DFT results

DFT-r2SCAN gives the (11-20) surface of HfZrCu6 [R-3] (7.4 Å film) a density of states within about 0.2 eV of the Fermi level of 0.478 states/eV per atom.
DFT-r2SCAN predicts that Y2ScAg(110) surface [P4/mmm, #123] (film 7.4 angstroms in thickness) has a density of states within about 0.2 eV of the Fermi level of 1.353 states/eV per atom.
DFT-r2SCAN gives RuCo3Ni3(11-20) surface [R3m, #160] (film 3.8 angstroms in thickness) a density of states within about 0.2 eV of the Fermi level of 0.932 states/eV per atom, a spin polarisation near the Fermi level of -57.48 % and a largest spin moment on one atom of 2.156 μB.
DFT (LDA) gives CaScSb(100) surface [I4/mmm, #139] (film 8.9 angstroms in thickness) a density of states within about 0.2 eV of the Fermi level of 1.293 states/eV per atom.
r2SCAN+rVV10 gives V2CuGa(010) surface [P2_1/m, #11] (film 4.7 angstroms in thickness) a density of states within about 0.2 eV of the Fermi level of 0.683 states/eV per atom.
DFT-PBEsol predicts that the (100) surface of WNi3 [I4/mmm] (8.9 Å film) has a density of states within about 0.2 eV of the Fermi level of 0.837 states/eV per atom.
TASK predicts that MgLaAu2Zn2(10-10) surface [P-3m1, #164] (film 15.5 angstroms in thickness) has a density of states within about 0.2 eV of the Fermi level of 0.528 states/eV per atom.
DFT-HSE06 predicts that a (100) film of Ti2Pt2In (about 7 Å thick (on the ordered crystal's own axes), with Au for the outermost Pt) has a density of states within about 0.2 eV of the Fermi level of 0.744 states/eV per atom.
DFT-HSE06 gives Y4Ag2ZnAl [R-3m, #166] a density of states within about 0.2 eV of the Fermi level of 0.543 states/eV per atom.
optB88-vdW gives BaAg2Bi2(100) surface [P4/nmm, #129] (film 7.4 angstroms in thickness) a density of states within about 0.2 eV of the Fermi level of 0.500 states/eV per atom.
DFT (LDA) gives NiWP2(10-10) surface [P6_3/mmc, #194] (film 5.7 angstroms in thickness) a density of states within about 0.2 eV of the Fermi level of 0.686 states/eV per atom.
DFT-HSE06 gives a (110) film of HfFeRhAl (roughly 9 Å in thickness, outermost Al sites occupied by Ga) a density of states within about 0.2 eV of the Fermi level of 0.283 states/eV per atom, a spin polarisation near the Fermi level of 38.32 % and a largest spin moment on one atom of 2.592 μB.
DFT-PBEsol predicts that Co3NiCu3(010) surface [Imm2, #44] (film 8.7 angstroms in thickness) has a density of states within about 0.2 eV of the Fermi level of 0.894 states/eV per atom, a spin polarisation near the Fermi level of -61.91 % and a largest spin moment on one atom of 1.867 μB.
DFT-PBEsol gives the (11-20) surface of PtNi2Si3 [R3m] (5.6 Å film) a density of states within about 0.2 eV of the Fermi level of 0.431 states/eV per atom.
vdW-DF-cx predicts that a (001) film of Y3Cu2Zn4 (slab thickness of about 8 Å, surface indexed in the ordered cell) has a density of states within about 0.2 eV of the Fermi level of 0.929 states/eV per atom.
HSE12s gives RhPt8Pd2(100) surface [C2/m, #12] (film 20.3 angstroms in thickness) a density of states within about 0.2 eV of the Fermi level of 1.096 states/eV per atom.
DFT-HSE06 gives YRuSi(100) surface [P4/nmm, #129] (film 6.2 angstroms in thickness) a density of states within about 0.2 eV of the Fermi level of 0.532 states/eV per atom.
HISS gives the (10-11) surface of Ir2Cu3 [R-3m] (9.2 Å film) a density of states within about 0.2 eV of the Fermi level of 0.451 states/eV per atom.
DFT-r2SCAN gives Lu2SnCl2 [P-3m1, #164] a density of states within about 0.2 eV of the Fermi level of 0.155 states/eV per atom.
r2SCAN+SOC predicts that the (10-10) surface of Sc2HfB6 [P6/mmm] (4.7 Å film) has a density of states within about 0.2 eV of the Fermi level of 0.368 states/eV per atom.
rev-vdW-DF2 predicts that a (100) film of CaRuSn (~9 Å thick, indexed on the ordered crystal's axes, outermost Ca replaced by Sr) has a density of states within about 0.2 eV of the Fermi level of 0.789 states/eV per atom.
r2SCAN+SOC gives NbWMo3(110) surface [I4mm, #107] (film 8.9 angstroms in thickness) a density of states within about 0.2 eV of the Fermi level of 0.735 states/eV per atom.
N12 gives Ag2Zn8Ga(100) surface [C2/m, #12] (film 20.1 angstroms in thickness) (remark: doubtful) a density of states within about 0.2 eV of the Fermi level of 0.286 states/eV per atom.
DFT-HSE06 predicts that CoNi2Cu(110) surface [P4/mmm, #123] (film 5.2 angstroms in thickness) (remark: doubtful: the cells may be in different spin or electronic states, so their differences needn't come from the stated change) has a density of states within about 0.2 eV of the Fermi level of 0.202 states/eV per atom, a spin polarisation near the Fermi level of 32.07 % and a largest spin moment on one atom of 2.248 μB.
PBEsol+D3(BJ) gives SrAg2GaGe [I4mm, #107] a density of states within about 0.2 eV of the Fermi level of 0.405 states/eV per atom.
r2SCAN+D3(BJ) gives YB [Cmcm, #63] a density of states within about 0.2 eV of the Fermi level of 0.614 states/eV per atom and a mean Fermi velocity of 4.511 10⁵ m/s.
BLYP gives LaRuNAs(100) surface [P4/nmm, #129] (film 8.1 angstroms in thickness) a density of states within about 0.2 eV of the Fermi level of 0.356 states/eV per atom.
MGGAC gives the (110) surface of TaPd [P4/nmm] (11.6 Å film) a density of states within about 0.2 eV of the Fermi level of 0.691 states/eV per atom.
DFT-HSE06 predicts that Ta3NbV(100) surface [C2/m, #12] (film 6.6 angstroms in thickness) has a density of states within about 0.2 eV of the Fermi level of 1.013 states/eV per atom.
DFT-PBEsol gives SrCo2GeP(100) surface [I4mm, #107] (film 5.7 angstroms in thickness) a density of states within about 0.2 eV of the Fermi level of 0.786 states/eV per atom.
DFT-r2SCAN gives Pt5Al(010) surface [Cmmm, #65] (film 5.8 angstroms in thickness) a density of states within about 0.2 eV of the Fermi level of 0.753 states/eV per atom.
DFT-r2SCAN predicts that IrCu3(100) surface [P4/nmm, #129] (film 8.0 angstroms in thickness) has a density of states within about 0.2 eV of the Fermi level of 0.584 states/eV per atom.